According to B3LYP-D4/C-PCM, the third transition state in the aqueous cleavage of the Si-O bond of Si(OSiH3)2(OH)-OSiH3 (a cluster model of SiO2) by water (helped by F⁻) (3 further explicit waters, etchant at 1 mol/L, associative path; at this point: H transfer) has a d(Si–O) for the bond to the leaving group of 1.885 Å and an unsigned wavenumber of the imaginary mode of 89 cm⁻¹. According to G₀W₀@r2SCAN + r2SCAN relaxation energies, Re substituting for Al in sapphire (aluminum(III) oxide) (remark: spin-orbit coupling matters here, and is left out; less sure for a partly filled d or f shell; an unsure finite-size correction; the carriers may be the host's own; a charge may not be stable; the host's gap may be too narrow; not converged with the cell's size; not checked against measurements) has an ε(4+/3+) − Ev of 1.13 eV. At the PBEsol ΔSCF on r2SCAN+rVV10 geometries level, an In atom (bonded to 3 C, and to O of the surface) of intact adsorbed InMe3 on bare MgO(100) (coverage 0.71 per nm²) (remark: its lab check passed, but had no case like this; its calibration, in a metal, may not carry over) shows an In 3d5/2 BE (vs. E_vac of the adsorbate-free surface, one-point calibration to experiment) of 448.46 eV. According to r2SCAN+rVV10//rev-vdW-DF2, Al-terminated Al3Ti(110) with an adsorbed Br atom (remark: the same calculation in rev-vdW-DF2 missed its lab check) has an energy of adsorption (negative = exothermic) of -3.28 eV and a formation energy relative to HBr(g) and H2(g) of -1.59 eV. According to r2SCAN with semicore states, a Ga atom (bonded to 4 O at 1.81 to 1.89 Å) in a-InGaZnO4 cooled at a rate of 270 × 10¹² K/s (defect-free, quenched sample 3) (remark: such values missed their lab check; a learned potential made the glass) has a ⁷¹Ga C_Q of 16.5 MHz. According to r2SCAN on r2SCAN+rVV10 geometries, one H2 molecule in amorphous Si2N2O network (at one cell's lowest site, centred 2.44 Å from the nearest atom of the undisturbed glass, closest contact H to O 2.21 Å) (remark: not checked against measurements; a learned potential made the glass) has a dissolution energy (referenced to the free gas, negative if favorable) of 0.12 eV. According to DFT (LDA), t-HfO2:Gd (P42/nmc) with 6.25% Gd on the cation sublattice and 1.56% charge-compensating V_O on the O sublattice (clamped to the polar phase's (001) plane at +1% biaxial strain, in its own lowest orientation, one quasi-random Hf30Gd2O63 cell) (remark: not checked against measurements; the tetragonal cell is distorted, and is tetragonal only on average) has a tr(ε∞)/3 of 4.88. According to harmonic transition-state theory on r2SCAN+rVV10//rev-vdW-DF2, Ru(acac)3* → Ru(acac)2* + acac* on Ru(10-11) (acac: acetylacetonate) (remark: the same calculation in rev-vdW-DF2 missed its lab check on barriers) has a log10 of the reverse reaction rate per site in s⁻¹ at unit coverages and 300 °C of 0.0 and a log10 of the probability of reaction per surface impingement from the gas at 300 °C of 0.0. According to HSE06 on r2SCAN+rVV10 geometries, t-ZrO2:Al (P42/nmc) with 6.25% Al on the cation sublattice and 1.56% charge-compensating V_O on the O sublattice (clamped to the polar phase's (001) plane at -1% biaxial strain, in its own lowest orientation, one quasi-random Zr30Al2O63 cell) (remark: not checked against measurements) has a highest occupied level relative to that of the polar Pca2_1 film, aligned at the anions of -0.18 eV and a CBO with respect to the polar Pca21 film, aligned at the anions of 0.08 eV. At the DFT-PBEsol level, Ti substituting for Si at the (112)[1-10] symmetric tilt grain boundary in C11b WSi2 (one solute atom per 0.82 nm²) (remark: not checked against measurements; the solute relaxes over 1 Å off that site) shows an E_seg,min (from a substitutional site in bulk WSi2, negative if bound) of -1.51 eV. At the DFT-r2SCAN level, the Ru-P complex formed by replacing two Cu atoms with one Ru and one P in copper in Fm-3m, cubic (108-site supercell, 4.43 Å apart, on lattice sites 4.37 Å apart, sharing 2 host neighbours) shows a change in total relaxation volume on association of the two defects of -0.1 Å^3, a largest displacement among the host lattice atoms of 0.04 Å, a q_Bader(Ru) of -0.25 e, a minimum Ru-Cu distance of 2.55 Å, an offset Δr(Ru) from the lattice site of 0.02 Å and a q_Bader(P) of -0.56 e. According to ωB97X-D3(BJ), gaseous CF3OH⁻ (doublet, in loosely held pieces, anion of: trifluoromethanol) has a minimum Hirshfeld charge on a single F atom of -0.35 e, a highest q_Hirshfeld among the F atoms of -0.21 e, a Hirshfeld charge on C of 0.01 e, a lowest Hirshfeld atomic spin density among the F atoms of 0.00, a highest Hirshfeld atomic spin density on any F atom of 0.10 and a Hirshfeld spin on C of 0.60.